DFT results

When the reaction Cl(g) → Cl(surface) on initially bare NiSi(010), in the setting Pnma, whose b is the shortest axis, after adsorbing 3.5 Cl per nm² (1.13 nm² cell) is calculated with r2SCAN+rVV10 (remark: not checked against measurements; the starting surface has a lower form), the mean reaction energy (from zero up to this coverage) is -3.79 eV.
When a surface Al atom (bonded to 6 Ru and 2 Al, and to O of the adsorbate; level with the adsorbate-free surface's top heavy atom; one of 3 alike) beside reacted O3 (split into 3 × O (on Al and Ru)) on clean (110)-oriented RuAl surface (adsorbate coverage of 1.00 per nm²) is calculated with r2SCAN ΔSCF on r2SCAN+rVV10 geometries (remark: its lab check passed, but had no case like this; other products may be lower), the core-level Al 2p3/2 binding-energy shift (relative to the substrate's own line) is 0.30 eV, the initial-state part of the Al 2p3/2 shift (relative to the substrate's own line) is 0.27 eV and the final-state (screening) part of the Al 2p3/2 shift (relative to the substrate's own line) is 0.03 eV.
We ran r2SCAN+rVV10 on an unsupported (001) nanosheet comprising 6 cationic layers of orthorhombic Pbcn-Hf₀.₅Zr₀.₅O₂ (Miller indices referred to a 5.0 × 5.7 × 5.2 Å cell, alternating Hf and Zr planes, 2 H₂O adsorbed per 28 Å² cell on each surface) (remark: this method missed its lab check) and found that its surface energy (mean of both faces, relative to the crystal and free H2O at 0 K) is -0.2 J/m² and its energy change from the bare film (per H2O taken up, negative if favorable) is -1.888 eV.
When bare Al(110) following bromine adsorption, 8.9 × 10¹⁴ cm⁻² Br added (lateral cell area of 0.90 nm²) is calculated with r2SCAN+rVV10 (remark: a rebuilt layer, which a real surface needn't reach; from a provisional projection), the mean Br-Al ICOHP (added Br bonded to 1 Al) is -6.51 eV and the mean Br-Al bond order ICOBI (added Br bonded to 1 Al) is 0.92.
We ran HSE06 on r2SCAN+rVV10 geometries on HfO₂ (polar orthorhombic, No. 29) doped with Sc on 3.12% of cation sites and F on 1.56% of anion sites (stress-free, single Hf₃₁ScO₆₃F special quasirandom structure, collective polarization reversal through the nonpolar tetragonal intermediate) (remark: not checked against measurements) and found that its switching barrier is 81.1 meV per formula unit.
We ran LAK on Mo₅Ge₃ (I4/mcm, tetragonal) (r2SCAN-optimized geometry) and found that its ballistic conductance per area (across the (001) plane) is 0.504 ×10¹⁵ S/m², its ballistic conductance per area (across the (100) plane) is 0.432 ×10¹⁵ S/m², its ballistic conductance per area (across the (110) plane) is 0.400 ×10¹⁵ S/m², its ballistic conductance per area (across the (101) plane) is 0.482 ×10¹⁵ S/m² and its ballistic conductance per area (across the (111) plane) is 0.473 ×10¹⁵ S/m².
We ran PBE0-D3(BJ)//ωB97X-D3(BJ) on the electron-induced heterolytic cleavage AlCl₃(CO) → AlCl₂(CO)⁺ + Cl⁻ in the gas phase (remark: not checked against measurements) and found that its thermochemical threshold energy at 0 K is 8.56 eV.
We ran r2SCAN + T-matrix and Boltzmann transport on Mo on C's site in 3C-SiC (F-43m) (charge +2, Mo relaxed off the site, no free-carrier scattering, 1e20 defects/cm³, 300 K, relaxation-time approximation) (remark: this method missed its lab check on dopants that give free carriers; the defect's scattering is probably a little low; may not be converged in the phonon mesh) and found that its phonon frequency (below which 50% of the heat is carried) is 1.9 THz and its phonon mean free path (below which 50% of the heat is carried) is 3100 nm.
When the reaction O-H* + WF6 → O-WF5* + HF at a full inhibitor layer of aniline (bound by aniline + OH* → C6H6N* + H2O; 4.5 per nm²) on OH-terminated amorphous Al₂O₃ (7.2 OH nm⁻²) (lateral cell area: 1.11 nm²) is calculated with optB88-vdW//r2SCAN+rVV10 (remark: not checked against measurements; a higher saddle may lie on the way; an unconfirmed saddle; one patch of a glass that a learned potential made; the slab has a lower form), the transition-state energy (relative to the separated reactants) is 2.16 eV, the activation barrier (from the adsorbed state) is 2.57 eV and the shift of the transition-state energy by the inhibitor (inhibited less uninhibited surface, each at its best site) is 2.79 eV.
We ran PBEsol + non-self-consistent spin-orbit coupling on rescaled r2SCAN geometries on a free-standing 0.79 nm diameter [100] nanowire of Ta (Im-3m) (9 atoms per repeat, 300 K, current along the wire) (remark: not checked against measurements; functionals differ widely on its moments; its moments gain little, and may vanish with more k-points) and found that its ballistic conductance (Fermi level shifted by -0.2 eV) is 10.5 G₀, its ballistic conductance (Fermi level shifted by -0.1 eV) is 10.5 G₀, its ballistic conductance (Fermi level shifted by +0.1 eV) is 7.79 G₀ and its ballistic conductance (Fermi level shifted by +0.2 eV) is 6.11 G₀.
We ran ωB97M-V//ωB97X-D3(BJ) on the gas-phase dissociation HfCl3(OEt)⁻ → HfCl3 + OEt⁻ (remark: not checked against measurements) and found that its dissociation energy at 0 K is 4.41 eV.
When the gas-phase dissociation AlF3(NHMe2) → AlF3 + HNMe2 is calculated with r2SCAN-D4//ωB97X-D3(BJ) (remark: not checked against measurements), the bond dissociation energy at 0 K is 1.96 eV.
When one CO molecule in organosilicate glass (SiCOH) with CH3/Si = 2/3 (Si₂₇C₁₈O₄₅H₅₄ model) (energetically preferred site in one glass model, centered 2.84 Å from the nearest atom of the unperturbed network, closest approach O–H at 2.72 Å) is calculated with r2SCAN on r2SCAN+rVV10 geometries (remark: not checked against measurements; the glass is a bond-switching model), the solution energy (from the free gas, negative if bound) is -0.07 eV.
When an O atom (bonded to 1 H at 1.01 Å and 3 Hf at 2.23 to 2.28 Å; bonded to the added H; 3.7 Å into the amorphous HfO2 from the interface) at interstitial H (charge +1; 3.7 Å into the amorphous HfO2 from the interface) in a stack of amorphous HfO₂ on single-layer MoS₂ is calculated with HSE06 on HSE06+D3(BJ) geometries (remark: one small model of the interface), the intrinsic-atomic-orbital (IAO) charge of O (ground state) is -0.79 e.
We ran ωB97X-D3(BJ) on gaseous GaCl2(OMe)⁻ (doublet, anion of: dichloro(methoxo)gallium) and found that its Ga-Cl distance (center to ligand) is 2.274 Å, its Ga-O distance is 1.848 Å, its Cl-Ga-Cl angle is 106 degrees and its Cl-Ga-O angle is 107 degrees.
When an isolated pair of neutral Ca and Te atoms (lowest electronic state found, classical scattering by the repulsive part of the potential, Te striking Ca at rest, by laboratory energy) is calculated with scalar-relativistic r2SCAN (remark: not checked against measurements), the nuclear stopping cross section (at 418 eV) is 751 eV Å², the nuclear stopping cross section (at 1255 eV) is 1330 eV Å², the nuclear stopping cross section (at 4184 eV) is 2210 eV Å² and the nuclear stopping cross section (at 12551 eV) is 3300 eV Å².
When polar orthorhombic (Pca21) ZrO₂ with Ca on 3.12% of the cation sites and compensating vacancies on 1.56% of the O sites (film orientation (111), +1% biaxial strain, Zr₃₁CaO₆₃ simulation cell, one quasi-random structure) is calculated with r2SCAN+rVV10, the volume per cation site is 34.45 Å³, the mean polar displacement of the anions from their fluorite sites is 0.265 Å and the mean in-plane stress (positive if tensile) is 3.3 GPa.
We ran r2SCAN on r2SCAN+rVV10 geometries on a C atom (bonded to N and 3 C; C-N 1.46 Å, C-C 1.53 to 1.54 Å) of gaseous N,N'-di-tert-butylacetamidine (HtBu-amd) (isolated-molecule calculation) and found that its Bader charge of C (ground state) is 0.45 e and its Bader charge of C (with the core hole, counting its charge) is -0.67 e.
We ran LAK on r2SCAN geometries on an O atom (neighbours Zn at 1.88 Å (which has 3 O), Zn at 1.92 Å (4 O), In at 2.08 Å (6 O); 2.48 Å from the defect) with the most spin in its sphere at interstitial H (charge 0; as H on metal; nearest metals Zn at 1.6 Å, In at 2.1 Å, Zn at 3.2 Å, In at 3.5 Å and Ga at 3.6 Å) in InGaZnO₄ in a low-density amorphous state at 4.75 g/cm³ (remark: a learned potential made the glass; the structure isn't a minimum in HSE06; this form is never the stable one in HSE06) and found that its net s spin on the atom (in its PAW sphere) is 0.005 electrons and its net p spin on the atom (in its PAW sphere) is 0.172 electrons.
When the reaction O-H* + SiH4 → O-SiH3* + H2 on OH-terminated amorphous SiO₂ (4.1 OH nm⁻²) (lateral cell area: 1.45 nm²) is calculated with r2SCAN+rVV10 (remark: one patch of a glass that a learned potential made; the slab has a lower form), the H-H distance at the transition state (a bond that the reaction forms) is 1.03 Å, the Si-O distance at the transition state (a bond that the reaction forms) is 1.83 Å, the O-H distance at the transition state (a bond that the reaction breaks) is 1.19 Å, the Si-H distance at the transition state (a bond that the reaction breaks) is 1.71 Å, the lower bound on the transition state's imaginary frequency is 1023 cm-1 and the zero-point correction to the transition-state energy (relative to the separated reactants) is -0.08 eV.
When the gas-phase dissociation Mo(NtBu)2Cl → Mo(NtBu)2 + Cl is calculated with ωB97M-V//ωB97X-D3(BJ) (remark: not checked against measurements; a ground state's spin is unsure), the bond dissociation energy at 0 K is 4.76 eV.
We ran B2GP-PLYP-D3(BJ)//ωB97X-D3(BJ) on the gas-phase dissociative ionization e⁻ + Al(iBu)2 → Al(iBu)⁺ + iBu + 2 e⁻ (remark: not checked against measurements) and found that its thermochemical threshold energy at 0 K is 8.90 eV.
We ran ωB97M-V/SMD//B3LYP-D4 on Ge-O bond breaking by HF(aq) plus H₃O⁺(aq) in GeO₂ modeled as a GeCl(OH)₂-OGeH₃ cluster (3 extra explicit H2O, [preassociated etchant] = 1 M, associative mechanism) (remark: this method missed its lab check) and found that its electronic energy of the product complex relative to the separated reactants is -54.5 kJ/mol.
When the aqueous cleavage of the Si-Si bond of Si(OH)-Si at a corner of a ten-atom cage cut from silicon and capped with H, as on a (111) face (a cluster model of silicon) by HF (with 3 extra explicit water molecules and 1 M etchant, via an associative route) is calculated with LC-ωPBE-D3(BJ)/SMD//B3LYP-D4 (remark: this method missed its lab check; rough, as its top isn't a saddle), the Gibbs energy barrier at 25 °C (largest rise from the reactants or any minimum reached first) is 109.0 kJ/mol and the log10 of the Eyring rate per bond in s⁻¹ (25 °C, 1 mol/L of etchant) is -6.3.
When the gas-phase dissociation SnMe3(NH2) → SnMe3 + NH2 is calculated with CCSD(T)//ωB97X-D3(BJ) (remark: not checked against measurements), the bond dissociation energy at 0 K is 3.35 eV.
When electron-impact cracking of SiCl₃(SH) gas to SiCl₃⁺ + SH + 2e⁻ is calculated with ωB97M-V//ωB97X-D3(BJ) (remark: not checked against measurements), the thermochemical threshold energy at 0 K is 11.61 eV.
We ran rev-vdW-DF2 on the reaction MoH2Cp2* → MoH2(cyclo[CCHCHCHCH])(Cp)* + H* on Mo(110) precovered with 11.4 H per nm² (1.75 nm² cell) (remark: this method missed its lab check on clean surfaces' barriers; the barrier may be far too high, as the path may not begin at the reactant's lowest pose) and found that its energy of the transition state relative to the gas-phase reactant is -2.41 eV.
When restructured hydroxylated hexagonal La₂O₃(0001) carrying OH, following ligand exchange of 2.5 OH nm⁻² for Br (lateral cell area of 1.20 nm²) is calculated with rev-vdW-DF2//r2SCAN+rVV10 (remark: a rebuilt layer, which a real surface needn't reach), the shift of the vacuum level from the unmodified surface (against the potential deep in the slab) is 1.38 eV.
When the reaction 1/2 H2(g) → H(surface) on initially bare Ni(100), after adsorbing 4.2 H per nm² (0.96 nm² cell) is calculated with rev-vdW-DF2//r2SCAN+rVV10 (remark: r2SCAN+rVV10 missed its lab check; a rebuilt layer, which a real surface needn't reach; its electronic state is in doubt), the mean reaction energy (from zero up to this coverage) is -0.48 eV and the mean reaction energy (from 1.0 per nm² up to this coverage) is -0.48 eV.
We ran r2SCAN+rVV10 on the etch step *Sr + *OH + HF(g) → *Sr-F + H2O(g) (HF turning OH into H2O, with its F going to Sr; once the site has reacted with 1 HF) on pristine tetragonal SrTiO₃(001) with SrO termination (lateral cell area of 1.21 nm²) (remark: not checked against measurements; a higher saddle may lie on the way; a lower path may exist; the saddle covers only a later part of the step; the saddle covers only part of the step) and found that its reverse barrier (from the adsorbed products) is 0.36 eV.
We ran PBE0-D3(BJ) on gaseous W(iPr)Cl5 and found that its W-C distance (centre to ligand) is 2.178 Å, its shortest W-Cl distance (centre to ligand) is 2.269 Å, its longest W-Cl distance (centre to ligand) is 2.347 Å, its intrinsic atomic orbital charge on the central W is 1.35 e and its Bader charge on the central W is 2.43 e.
When C2H6 adsorbed on Si-terminated HfSi(210) (axes b < c < a) is calculated with rev-vdW-DF2, the shortest bond from adsorbate C to surface Hf is 2.83 Å, the longest C-H bond length within the adsorbate is 1.12 Å and the C-C bond length within the adsorbate is 1.52 Å.